DFT results

A La substitutional on Y (LaY) in YRhH₆ (R3̄m, #166) (1 in 8) was studied in r2SCAN, where its substitutional energy equals -0.52 eV. A Ti substitutional on Ga (TiGa) in Ga₂Te₃ (I4₁md, #109) (1 in 12) was studied in r²SCAN+D3(BJ)-ATM (remark: doubtful: it includes the strain energy of another functional's geometry), where its substitutional energy equals -0.01 eV. YRh₂B₂C (Fmmm, #69) was studied in PBEsol+SOC, where its density of states within about 0.4 eV of the Fermi energy equals 0.366 states/eV per atom. Within PBEsol, the (001) surface of V3B3C (Cmcm) (4.4 Å film) is found to have a density of states within about 0.2 eV of the Fermi energy of 0.568 states/eV per atom.